Li₃As (space group P6₃/mmc, hexagonal) by GGA-PBEsol → bulk modulus B0 36 GPa